tetragonal IrNb2Ni2Ta in I4/mmm; SevenNet-l3i5 (machine-learned potential) (remark: doubtful: it relaxed to a cell whose proportions differ from the given one's by over 8%); highest zone-centre vibration of the computed cell 159.3 cm⁻¹
tetragonal CoRh5 in P4/mmm, P = 6 GPa; PET-OMat-S (machine-learned potential); highest zone-centre vibration of the computed cell 262.9 cm⁻¹
KNaI2Cl4 in P-1; r²SCAN; highest zone-centre vibration of the computed cell 263.2 cm⁻¹; energy of mixing from KICl2 and NaICl2 in the C2/c structure 2.700 meV/atom
tetragonal Al5P4Sb in I-4; HSE06; highest zone-centre vibration of the computed cell 433.6 cm⁻¹
cubic Hg4S3Se in P-43m; PBEsol; highest zone-centre vibration of the computed cell 260.7 cm⁻¹; energy of mixing from HgSe and HgS in the F-43m structure 3.920 meV/atom
orthorhombic S3Sn2Te in Pmn21; r²SCAN+D3(BJ); highest zone-centre vibration of the computed cell 325.7 cm⁻¹
rhombohedral Mo4O16Pb3Sn in R3; HSE06; highest zone-centre vibration of the computed cell 966.5 cm⁻¹; energy of mixing from MoSnO4 and MoPbO4 in the P213 structure -1.026 meV/atom
orthorhombic As3In4N in Pmm2; SevenNet-l3i5 (machine-learned potential); highest zone-centre vibration of the computed cell 376.6 cm⁻¹
orthorhombic Ba2GeO4 in Pnma; rigid-ion Morse (force field); highest zone-centre vibration of the computed cell 890.5 cm⁻¹
monoclinic Br3I3K2LiSc in Cm; PET-OMat-S (machine-learned potential); highest zone-centre vibration of the computed cell 239.6 cm⁻¹; energy of mixing from K2LiScBr6 and K2LiScI6 in the I4/m structure 2.173 meV/atom
Hf3Se3S2Te in P1; HSE06+D3; highest zone-centre vibration of the computed cell 308.6 cm⁻¹; energy of mixing from Hf3Se5Te and Hf3S5Te in the R3 structure 0.100 meV/atom
HfZrSe10 in Amm2; rVV10; highest zone-centre vibration of the computed cell 282.1 cm⁻¹; energy of mixing from ZrSe5 and HfSe5 in the Cmcm structure 0.051 meV/atom